Calculated properties

* PbCd3Se3Te [Pmm2], -1.5% (010) biaxial strain: r²SCAN strain energy 2.077 meV per atom, direction-averaged in-plane stress σip (positive for tension) -0.656 GPa
* Ag2GeS3 [Cc], -1% (010) biaxial strain: PBEsol strain energy 1.157 meV per atom, direction-averaged in-plane stress σip (positive for tension) -0.864 GPa